Task: estimate the ωB97X-D3(BJ) result for gaseous Te(NEt2)(OH)⁺ (doublet, cation of: (diethylamido)(hydroxo)tellurium) (remark: the ion is at best metastable).
Answer: zero-point energy 4.176 eV

Task: estimate the rev-vdW-DF2 result for the band of the rock of CH3 bonded to In (the lower in wavenumber of 2 such; 3 modes per cell) at the reacting site after the step InMe3 → InMe2* + Me* on bare Ru(0001) (1.0 nm² cell) (remark: not checked against measurements; the product may have lower forms).
Answer: infrared intensity (per cell, field normal to the surface) 0.1 km/mol

Q: What does HSE06 ΔSCF on r2SCAN+rVV10 geometries give for a C atom (in CHMnO2; bonded to H and 2 O) of the adsorbed product of the step O-Mn(EtCp)* + HCOOH → O-Mn(O2CH)* + EtCpH (earlier: Mn(EtCp)2 binds at O-H and loses EtCp as EtCpH) on α-cristobalite SiO2(101) surface with 4.9 single silanol groups per nm² (coverage 0.61 × 10¹⁴ cm⁻²) (remark: its lab check passed, but had no case like this; the product may have lower forms; less sure, as electrons probably drifted into a level that the hole pulls down)?
A: The core-level C 1s binding energy (from the vacuum level of the adsorbate-free surface, calibrated to one measured line) is 294.68 eV.

Task: estimate the DFT-r2SCAN result for Si3Ge:Ga (P-4m2, [Ga] = 1.9×10²⁰ cm⁻³, 1.56% of Ge sites) (neutral dopants arranged periodically in an ordered alloy, fixed undoped r2SCAN cell, without spin-orbit interaction) (remark: the same calculation in HSE06 missed its lab check).
Answer: calculated change in the band gap on doping (between the host-like band edges) -0.026 eV

Task: estimate the DD-RSH-CAM result for Ni on the Y site (Ni_Y) in trigonal yttrium oxide fluoride (remark: this charge state isn't settled).
Answer: distance from the Ni atom to its nearest neighbour, O (charge +3) 1.83 Å and displacement of the Ni atom from the lattice site (charge +3) 0.70 Å

Q: What does DFT-r2SCAN give for an O atom (bonded to 1 In and 2 Ga; 3.08 Å from the defect) at an O vacancy holding one H (charge +1; as H on metal; the missing O was bonded to 1 In and 2 Ga; nearest metals Ga at 1.8 Å, In at 2.2 Å, Ga at 2.5 Å, Ga at 3.4 Å and Ga at 3.8 Å) in amorphous In-Ga-Zn-O (In:Ga:Zn = 2:3:1) (remark: such values missed their lab check; a learned potential made the glass)?
A: The quadrupole coupling C_Q of ¹⁷O is 5.42 MHz and the field-gradient asymmetry η is 0.71.

Q: What does DFT-r2SCAN give for Mo on the Sn site (Mo_Sn) in rutile tin(IV) oxide (spin-polarized, total moment 1 μB at charge state +1 and 2 μB at charge state 0) (remark: one charge would lose its carrier to a band)?
A: The mass-weighted displacement ΔQ between the charge states (+1/0) is 1.03 amu^½ Å and the largest displacement of an atom between the charge states (+1/0) is 0.07 Å.

Task: estimate the harmonic transition-state theory on RPBE//rev-vdW-DF2 result for the reaction CNH* → CN* + H* on Al-terminated Ni2Al3(10-11).
Answer: log10 of the forward rate constant in s⁻¹ (200 °C) -1.2, log10 of the forward rate constant in s⁻¹ (300 °C) 1.4, log10 of the forward rate constant in s⁻¹ (400 °C) 3.2 and log10 of the backward rate constant in s⁻¹ (300 °C, per site at unit coverages) -0.9

Task: estimate the DFT-r2SCAN result for O at a vacancy trap on the N sublattice of hexagonal N6Ta5 in P63/mcm (O with 5 Ta and 1 N neighbors, incl. vacancy formation, μ_O from H2O with H2 released, μ_N from pure N) (remark: not checked against measurements; the real crystal is probably full of vacancies, unlike this ideal one).
Answer: solution energy (without zero-point energy) 1.22 eV and solution energy (with zero-point energy) 0.99 eV

Task: estimate the LAK ΔSCF on r2SCAN geometries result for an O atom (of a hydroxyl; neighbours Ga at 1.84 Å (which has 4 O), Ga at 1.88 Å (4 O); H at 0.996 Å; 1.0 Å from the defect) at interstitial H (charge -1; as a hydroxyl; nearest metals Ga at 2.4 Å, Ga at 2.5 Å, Zn at 2.8 Å, Ga at 2.8 Å and Zn at 3.3 Å) in amorphous GaZnO_x (Ga/Zn = 1/2) (remark: a learned potential made the glass; it may ionize in a larger cell; metals trap two of the electrons, and in HSE06 such forms are almost never as stable as charge +1; includes a lasting rearrangement of the glass; without the cell's charged background, about 0.2 eV higher per unit of positive charge).
Answer: core-level O 1s binding-energy shift (relative to its element's mean in the defect-free film) 2.01 eV

Q: What does HSE06 on r2SCAN geometries give for an O atom (bonded to 1 In and 3 Zn; 3.51 Å from the defect) at interstitial H (charge -1; as a hydroxyl; nearest metals Zn at 2.4 Å, Zn at 2.5 Å, In at 2.7 Å, In at 2.9 Å and In at 3.0 Å) in amorphous In-Ga-Zn-O (In:Ga:Zn = 2:1:2) (remark: such values missed their lab check; a learned potential made the glass; it may ionize in a larger cell; metals trap two of the electrons, and in HSE06 such forms are almost never as stable as charge +1; includes a lasting rearrangement of the glass)?
A: The quadrupole coupling C_Q of ¹⁷O is 2.91 MHz.

Task: estimate the HSE06 on r2SCAN geometries result for an O atom (bonded to 1 In and 3 Zn at 1.99 to 2.15 Å) in amorphous In-Zn oxide (In:Zn = 2:1) (defect-free, quenched sample 5) (remark: such values missed their lab check; a learned potential made the glass).
Answer: quadrupole coupling C_Q of ¹⁷O -3.39 MHz

Q: What does binary-encounter-Bethe (BEB) theory on Hartree-Fock orbitals with an ωB97M-V threshold give for gaseous Sn(OEt)4 (name: tetraethoxotin) (remark: not checked against measurements)?
A: The total electron-impact ionization cross section at 70 eV is 29.6 Å², the total electron-impact ionization cross section at 100 eV is 29.5 Å², the total electron-impact ionization cross section at 200 eV is 24.2 Å², the total electron-impact ionization cross section at 500 eV is 14.5 Å² and the total electron-impact ionization cross section at 1000 eV is 8.85 Å².

Task: estimate the DFT-r2SCAN result for an O atom (bonded to 2 In and 2 Zn at 2.05 to 2.22 Å) in amorphous In-Ga-Zn-O (In:Ga:Zn = 3:2:1) (quenched, defect-free, sample ID 5) (remark: such values missed their lab check; a learned potential made the glass).
Answer: quadrupole coupling C_Q of ¹⁷O 2.72 MHz and field-gradient asymmetry η 0.53

Q: What does optB88-vdW on rev-vdW-DF2 geometries give for an ordered monolayer of the phosphonic acid C18H39O3P (R-PO(OH)2 → RPO3* + H2, R = octadecyl) on pristine Ir(111) (surface density 3.93 molecules per nm², 1 in each cell) (remark: not checked against measurements; noisy by about 0.05 eV)?
A: The work function of the uncoated surface is 5.77 eV.

Q: What does DD-PBE0 on r2SCAN geometries give for lanthanum interstitial in amorphous Y2Si2O7 (E_F = (E_VBM + E_CBM)/2) (remark: not checked against measurements; a learned potential made the glass)?
A: The most stable charge state is 3 e.

Task: estimate the HSE06+D3(BJ)//r2SCAN+rVV10 result for a cluster of 2 Sb atoms on a MoSe2 monolayer (lowest-lying isomer found, unreacted with the support) (remark: the same calculation in r2SCAN+rVV10 missed its lab check).
Answer: binding energy per atom against isolated adatoms (positive if bound) 1.28 eV, energy to detach one atom as an isolated adatom 2.56 eV and binding energy per atom against free atoms (positive if bound) 1.77 eV

Q: What does PBE0-D3(BJ)/SMD//B3LYP-D4 give for HF-assisted peracetic acid oxidation of the Si–H bond in Si(SiH3)F2-H in water (Si cluster model) (multi-step oxidation pathway, 3 extra explicit waters, 1 mol L⁻¹ pre-associated etchant) (remark: this method missed its lab check)?
A: The Gibbs energy barrier at 25 °C (largest rise from the reactants or any minimum reached first) is 58.4 kJ/mol and the log10 of the Eyring rate per bond in s⁻¹ (25 °C, 1 mol/L of preassociated etchant) is 2.6.

Q: What does DFT-PBEsol give for the band of the scissor of CH2 bonded to C and two Rh (mixed with the antisymmetric deformation of CH3 bonded to C; one mode per cell) at the reacting site before the step Et* + H* → C2H6 (earlier: C2H6 dissociates at a bond to H) on bare Rh(111) (1.0 nm² cell) (remark: not checked against measurements)?
A: The infrared intensity (per cell, field normal to the surface) is 0.1 km/mol.

Q: What does r2SCAN+rVV10 give for Pt(MeCp)Me3 adsorbed on bare GaN(10-10) (associative (non-dissociative) adsorption at 1.01 nm⁻²) (remark: partly dissociated, with a bond stretched by over 18%; at best metastable, as a reacted form is lower in r2SCAN+rVV10)?
A: The deformation energy of the surface is 0.79 eV, the deformation energy of the adsorbate is 2.99 eV, the interaction energy of the deformed adsorbate and surface is -5.40 eV and the nonlocal dispersion term of the adsorption energy is -0.82 eV.

Task: estimate the r2SCAN ΔSCF on r2SCAN+rVV10 geometries result for an S atom (in SH; bonded to H, and to Hf of the surface; accepting an H bond from O) of reacted H2S (split into SH (on Hf) and H (on O)) on pristine surface of amorphous HfO2 (coverage 0.84 × 10¹⁴ cm⁻²) (remark: not checked against measurements; one small patch, and a learned potential made the glass; other products may be lower).
Answer: core-level S 2p3/2 binding-energy shift (relative to S bonded to 2 H in gaseous H2S) -3.30 eV, initial-state part of the S 2p3/2 shift (relative to S bonded to 2 H in gaseous H2S) -0.96 eV and final-state (screening) part of the S 2p3/2 shift (relative to S bonded to 2 H in gaseous H2S) -2.34 eV

Q: What does RPBE//rev-vdW-DF2 give for the reaction MoH* → Mo* + H* on Mo/Si-terminated tetragonal MoSi2(110) (remark: this method puts whole depositions too far uphill)?
A: The reaction energy (each species adsorbed separately) is 0.32 eV.

Q: What does HSE06 on r2SCAN geometries give for Ni interstitial at the As core of the vacancy-type Frank partial in cubic gallium monoarsenide in F-43m (b = 1/3⟨111⟩, line direction ⟨110⟩, stacking fault on (111), lowest-energy core structure found, one defect per 16.0 Å of dislocation line) (remark: the same calculation in r2SCAN missed its lab check in Si; the clean core has a lower form, which was corrected for)?
A: The binding energy to the dislocation (positive if they attract, charge 0) is 0.93 eV.

Task: estimate the PBEsol on r2SCAN geometries result for Y dissolved in cubic cobalt disilicide in Fm-3m (rich limits from the elemental reference phases or the onset of spontaneous vacancy formation, neglecting secondary compound phases) (remark: the same calculation in r2SCAN missed its lab check; this route is in doubt).
Answer: equilibrium activation energy of diffusion by Co vacancies, from its most stable site (Co-rich) 6.27 eV and equilibrium activation energy of diffusion by Co vacancies, from its most stable site (Si-rich) 1.93 eV